Simulation summary

hydrogen interstitial (H_i) in amorphous In-Ga oxide with In:Ga = 3:1 / DD-PBE0 (remark: a learned potential made the glass; not checked against measurements; in r2SCAN it would probably ionise first at some sites) / standard deviation over sites of the lowest single-hop barrier (charge -1, H moves among the metals) 0.34 eV
amorphous indium gallium zinc oxide (In:Ga:Zn = 5:1:3 in atomic ratio) with interstitial hydrogen / HISS (remark: a learned potential made the glass; not checked against measurements; in r2SCAN it would probably ionise first at some sites; a larger cell would probably lower r2SCAN's barrier at some sites) / standard deviation over sites of the lowest single-hop barrier (charge -1, H moves among the metals) 0.35 eV
O vacancy occupied by a single H atom in amorphous In-Ga-Zn-O (In:Ga:Zn = 2:1:2) / DD-PBE0 (remark: a learned potential made the glass; not checked against measurements) / standard deviation over sites of the lowest single-hop barrier (charge +1, H moves among the metals) 0.88 eV
oxygen vacancy (V_O) in amorphous gallium zinc oxide with Ga:Zn = 5:1 / r2SCAN (remark: a learned potential made the glass; not checked against measurements; only 4 of 32 sites gave a value; in r2SCAN it would probably ionise first at some sites) / standard deviation over sites of the lowest single-hop barrier (charge 0, the O about it rearrange, while its electrons stay on the same two metals) 0.60 eV
amorphous indium gallium zinc oxide (In:Ga:Zn = 1:1:4 in atomic ratio) with interstitial hydrogen / HISS (remark: a learned potential made the glass; not checked against measurements) / standard deviation over sites of the lowest single-hop barrier (charge +1, the proton moves to another O) 0.28 eV
H interstitial defect in amorphous InGaZnO₄, cooling rate = 270 K/ps / HSE06 (remark: a learned potential made the glass; not checked against measurements) / standard deviation over sites of the lowest single-hop barrier (charge +1, the proton moves to another O) 0.29 eV
an O vacancy in amorphous In-Ga-Zn oxide (In:Ga:Zn = 3:2:1) / DD-PBE0 (remark: a learned potential made the glass; not checked against measurements; only 14 of 32 sites gave a value; in r2SCAN it would probably ionise first at most sites; a larger cell would probably lower r2SCAN's barrier at most sites) / standard deviation over sites of the lowest single-hop barrier (charge 0, the vacancy moves) 0.57 eV
O vacancy occupied by a single H atom in amorphous In-Ga-Zn-O (In:Ga:Zn = 2:1:1) / HSE06 (relaxed in HSE06) (remark: a learned potential made the glass; not checked against measurements) / standard deviation over sites of the lowest single-hop barrier (charge +1, from H on metal to a hydroxyl) 0.29 eV / standard deviation over sites of the lowest single-hop barrier (charge +1, H moves among the metals) 0.55 eV
amorphous indium gallium zinc oxide (In:Ga:Zn = 4:1:1 in atomic ratio) with interstitial hydrogen / HISS (remark: a learned potential made the glass; not checked against measurements; only 5 of 28 sites gave a value; in r2SCAN it would probably ionise first at most sites; a larger cell would probably lower r2SCAN's barrier at most sites) / standard deviation over sites of the lowest single-hop barrier (charge -1, from H on metal to a hydroxyl) 0.60 eV
hydrogen interstitial (H_i) in amorphous In-Ga oxide with In:Ga = 1:5 / DD-PBE0 (remark: a learned potential made the glass; not checked against measurements; in r2SCAN it would probably ionise first at some sites) / standard deviation over sites of the lowest single-hop barrier (charge -1, H moves among the metals) 0.32 eV
an O vacancy holding two H in amorphous In-Ga-Zn oxide (In:Ga:Zn = 10:1:1) / HSE06 (remark: a learned potential made the glass; not checked against measurements; in r2SCAN it would probably ionise first at some sites; a larger cell would probably lower r2SCAN's barrier at most sites) / standard deviation over sites of the lowest single-hop barrier (charge 0, from two H on metals to one H on metal and a hydroxyl) 0.52 eV
hydrogen interstitial (H_i) in amorphous In-Ga oxide with In:Ga = 1:1 / HSE06 (relaxed in HSE06) (remark: a learned potential made the glass; not checked against measurements; only 9 of 32 sites gave a value; in r2SCAN it would probably ionise first at some sites; a larger cell would probably lower r2SCAN's barrier at some sites) / standard deviation over sites of the lowest single-hop barrier (charge -1, from H on metal to a hydroxyl) 0.43 eV
H interstitial defect in amorphous Ga₂O₃ / HISS (remark: a learned potential made the glass; not checked against measurements) / standard deviation over sites of the lowest single-hop barrier (charge +1, the proton moves to another O) 0.21 eV / standard deviation over sites of the lowest single-hop barrier (charge -1, from H on metal to a hydroxyl) 0.46 eV
O vacancy with one H inside, in amorphous InZnO (cation ratio In:Zn = 1:5) / HSE06 (relaxed in HSE06) (remark: a learned potential made the glass; not checked against measurements) / standard deviation over sites of the lowest single-hop barrier (charge +1, H moves among the metals) 0.62 eV
H_O (one H on an O site) in amorphous In₂O₃ / DD-PBE0 (remark: a learned potential made the glass; not checked against measurements; in r2SCAN it would probably ionise first at most sites) / standard deviation over sites of the lowest single-hop barrier (charge +1, H moves among the metals) 0.61 eV
oxygen vacancy (V_O) in amorphous indium zinc oxide with In:Zn = 1:1 / HSE06 (remark: a learned potential made the glass; not checked against measurements) / standard deviation over sites of the lowest single-hop barrier (charge +2, the vacancy moves) 0.39 eV
O vacancy holding two H in amorphous In-Ga-Zn oxide (In:Ga:Zn = 1:2:1) / HSE06 (relaxed in HSE06) (remark: a learned potential made the glass; not checked against measurements; a larger cell would probably lower r2SCAN's barrier at some sites) / standard deviation over sites of the lowest single-hop barrier (charge 0, from two H on metals to H2) 0.24 eV
amorphous indium gallium zinc oxide (In:Ga:Zn = 2:2:1 in atomic ratio) with interstitial hydrogen / HSE06 (remark: a learned potential made the glass; not checked against measurements; only 11 of 32 sites gave a value; in r2SCAN it would probably ionise first at some sites; a larger cell would probably lower r2SCAN's barrier at most sites) / standard deviation over sites of the lowest single-hop barrier (charge -1, from H on metal to a hydroxyl) 0.24 eV
an O vacancy holding one H in amorphous Ga-Zn oxide (Ga:Zn = 1:1) / HSE06 (remark: a learned potential made the glass; not checked against measurements) / standard deviation over sites of the lowest single-hop barrier (charge +1, from H on metal to a hydroxyl) 0.27 eV / standard deviation over sites of the lowest single-hop barrier (charge +1, H moves among the metals) 0.82 eV
an O vacancy holding two H in amorphous In-Ga-Zn oxide (In:Ga:Zn = 3:1:2) / HSE06 (remark: a learned potential made the glass; not checked against measurements; in r2SCAN it would probably ionise first at some sites) / standard deviation over sites of the lowest single-hop barrier (charge 0, H moves among the metals) 0.27 eV
an O vacancy holding two H in amorphous In-Ga-Zn oxide (In:Ga:Zn = 1:4:1) / HSE06 (relaxed in HSE06) (remark: a learned potential made the glass; not checked against measurements) / standard deviation over sites of the lowest single-hop barrier (charge 0, H moves among the metals) 0.34 eV / standard deviation over sites of the lowest single-hop barrier (charge 0, from two H on metals to one H on metal and a hydroxyl) 0.44 eV / standard deviation over sites of the lowest single-hop barrier (charge 0, from two H on metals to H2) 0.14 eV
V_O+2H complex in a-InZnO (In:Zn = 1:2) / HISS (remark: a learned potential made the glass; not checked against measurements; a larger cell would probably lower r2SCAN's barrier at some sites) / standard deviation over sites of the lowest single-hop barrier (charge 0, from two H on metals to H2) 0.30 eV / standard deviation over sites of the lowest single-hop barrier (charge 0, from two H on metals to one H on metal and a hydroxyl) 0.38 eV
missing oxygen atom in amorphous In-Ga-Zn oxide with In, Ga and Zn in the atomic ratio 4:2:3 / DD-PBE0 (remark: a learned potential made the glass; not checked against measurements) / standard deviation over sites of the lowest single-hop barrier (charge +2, the vacancy moves) 0.33 eV
oxygen vacancy (V_O) in amorphous indium zinc oxide with In:Zn = 1:3 / HISS (remark: a learned potential made the glass; not checked against measurements) / standard deviation over sites of the lowest single-hop barrier (charge +2, the vacancy moves) 0.42 eV